Calculations on TaRh2Al (P4/mmm) with PBEsol+DMFT yield a largest screened d-shell local moment in the paramagnetic phase of 0.000 μB, a largest equal-time local magnetic moment of any d shell of 1.185 μB and a mass enhancement m*/m of 1.040.
Calculations on Ta2Mn3Al (Cmmm) (biaxial ε∥ = -2.4%, (001) plane) with PBEsol+DMFT yield a largest screened d-shell local moment in the paramagnetic phase of 0.566 μB, a largest equal-time local magnetic moment of any d shell of 1.904 μB and a mass enhancement m*/m of 1.569.
With PBEsol+DMFT, we obtain for HfMn2As2 (I4/mmm) (at the lattice parameters of HfMn2P2) a largest screened d-shell local moment in the paramagnetic phase of 0.282 μB, a largest equal-time local magnetic moment of any d shell of 1.817 μB and a mass enhancement m*/m of 1.332.
With PBEsol+DMFT, we obtain for Mn3FeCo2Ni6 (Pmm2) (+1% biaxial strain in the (001) plane) a largest screened d-shell local moment in the paramagnetic phase of 3.190 μB and a largest equal-time local magnetic moment of any d shell of 3.439 μB.
With PBEsol+DMFT, we obtain for MnCr2Co3 (C2/m) (at the lattice parameters of MnPt2Co3) a largest screened d-shell local moment in the paramagnetic phase of 3.485 μB and a largest equal-time local magnetic moment of any d shell of 3.668 μB.
With PBEsol+DMFT, we obtain for Mo3MnIr4 (Cmmm) (on the lattice of V3MnIr4) a largest screened d-shell local moment in the paramagnetic phase of 2.407 μB and a largest equal-time local magnetic moment of any d shell of 2.946 μB.
With PBEsol+DMFT, we obtain for Mg5NiIn (P4/mmm) a largest screened d-shell local moment in the paramagnetic phase of 0.029 μB, a largest equal-time local magnetic moment of any d shell of 0.787 μB and a mass enhancement m*/m of 1.031.
Calculations on ScWRu (Imma) with PBEsol+DMFT yield a largest screened d-shell local moment in the paramagnetic phase of 0.092 μB, a largest equal-time local magnetic moment of any d shell of 1.510 μB and a mass enhancement m*/m of 1.060.
Calculations on Sr2Ni2Al (Immm) with PBEsol+DMFT yield a largest screened d-shell local moment in the paramagnetic phase of 0.043 μB, a largest equal-time local magnetic moment of any d shell of 0.908 μB and a mass enhancement m*/m of 1.164.
Calculations on Co3Fe2Pt (P3m1) with PBEsol+DMFT yield a largest screened d-shell local moment in the paramagnetic phase of 2.350 μB and a largest equal-time local magnetic moment of any d shell of 2.668 μB.
Calculations on Zn3Mn3Se2Te4 (P3m1) with PBEsol+DMFT yield a largest screened d-shell local moment in the paramagnetic phase of 4.759 μB and a largest equal-time local magnetic moment of any d shell of 4.784 μB.
Calculations on MnHgBr2 (C2/m) with PBEsol+DMFT yield a largest screened d-shell local moment in the paramagnetic phase of 4.854 μB and a largest equal-time local magnetic moment of any d shell of 4.868 μB.